r²SCAN+rVV10 gives GeCl4(ads) on clean Co(0001) (coverage 1.19 per nm², reacted: split into Ge (on Co) and 4 × Cl (on Co), 4 Ge-Cl bonds opened) a min. d(Ge–Co), adsorbate Ge to surface Co of 2.30 Å and a min. d(Cl–Co), adsorbate Cl to surface Co of 2.30 Å.